crystal & theory & remark & TS Nb···I distance (bond cleavage) [Å] & TS imaginary mode frequency with a frozen slab (absolute value) [cm⁻¹] & net atomic Bader charges summed over the adsorbate in the transition state [e] & zero-point energy correction to the forward activation energy [eV] \\
\hline
NbI4* → NbI3* + I* on the Si-terminated NbSi2(10-12) surface & rev-vdW-DF2 & the surface itself rearranges & 3.90 & 36 & -0.63 & -0.01 \\